At the HSE06 level, the (001) surface of NiPS in P21/c (10.9 Å film) shows a DOS near EF (about ±0.2 eV) of 0.324 states/eV per atom.

According to SCAN+rVV10, the (100) surface of FeSbSe in P21/c (11.3-Å-thick slab) has an E_vac − E_VBM of 4.87 eV.

According to HSE06, Au_Zn (site 1 of 3) in YbZn11 in I41/amd (substituted fraction x = 1/22) (remark: doubtful: it includes the strain energy of another functional's geometry) has a substitution energy of -0.68 eV.

According to HSE06, SrCuO2 in Cmcm (remark: doubtful: it includes the strain energy of another functional's geometry) has a formation enthalpy of -1.67 eV atom⁻¹.